The band of the Si-H stretch of SiH bonded to three Si (2 modes per cell) beside the reacting site before the step BH3(g) → BH2* + H* (at two bonded surface atoms (bare Si and bare Si)) on (110)-oriented silicon with hydrogen surface termination outside the reaction site (simulation cell of 1.3 nm²) was studied in PBEsol (remark: not checked against measurements), where its infrared intensity per cell for polarization perpendicular to the surface equals 16 km/mol.
Within r²SCAN+rVV10, the band of the bend of OH bonded to Si (the 2nd highest in wavenumber of 3 such; 2 modes per cell) at the reacting site after the step Si-O-H* + HfCl4 → Si-O-HfCl3* + HCl (earlier: SiCl4 binds at O-H and loses Cl as HCl, then H2O replaces the grafted group's Cl with OH, releasing HCl (three times)) on Q³ α-cristobalite SiO2(101) surface (4.9 SiOH nm⁻²) (simulation cell of 1.6 nm²) (remark: not checked against measurements; the product may have lower forms) is found to have an infrared intensity per cell for polarization perpendicular to the surface of 45 km/mol.